Bi2CaO6 (space group P-31m, no. 162) by DFT (PBEsol) → elastic stiffness constant C44 39.30 GPa, Poisson's ratio (Voigt–Reuss–Hill average) 0.298, vL (polycrystal) 4.504 km s⁻¹, polycrystalline transverse sound velocity 2.414 km s⁻¹, Debye temperature ΘD from the average sound velocity 327.3 K
Mo2Ir2Si3Ge (space group P4mm, no. 99) by r2SCAN+rVV10 → mean atomic volume 13.7 Å3/atom
Al4CuPtCaSr (space group C2, no. 5), Amm2 order by r2SCAN meta-GGA → calculated bandgap energy 0.00 eV
ZrHf4SSe9 (space group P3m1, no. 156) by vdW-DF2 (remark: doubtful: it includes the strain energy of another functional's geometry) → heat of formation -1.38 eV/atom
NbHfPb2O6 (space group Fm-3m, no. 225) by SevenNet-l3i5 (machine-learned potential) → vL (polycrystal) 5.105 km s⁻¹, polycrystalline transverse sound velocity 2.519 km s⁻¹, Debye temperature ΘD from the average sound velocity 348.2 K
C4H12Cl2CoN20 (space group P4nc, no. 104), at 4 GPa by r2SCAN+rVV10 → maximum site-projected spin moment 0.885 μ_B
ZrLa2MgO6 (space group R-3, no. 148), +1.5% biaxial strain in the (0001) plane by MACE-MPA-0 (machine-learned potential) → total energy per atom referenced to zero strain 6.078 meV/atom, average of the two in-plane principal stresses (tension taken as positive) 4.742 GPa
La6CoSn2 (space group P-62m), -0.75% biaxial strain in the (0001) plane by r2SCAN meta-GGA → mean atomic volume 30.6 Å3/atom
MnPd4Au (space group P-1) by SevenNet-l3i5 (machine-learned potential) → heat of formation -0.16 eV/atom
Zr3InC2 MAX phase by r2SCAN meta-GGA → heat of formation -0.97 eV/atom
MnLi2Cl4 (space group I-4, no. 82), spins parallel by HSE06 hybrid DFT → calculated bandgap energy 5.84 eV
Ga2HgCoSr (space group P4/mmm, no. 123) by vdW-DF3-opt2 → DOS near EF (about ±0.2 eV) 0.608 states/eV per atom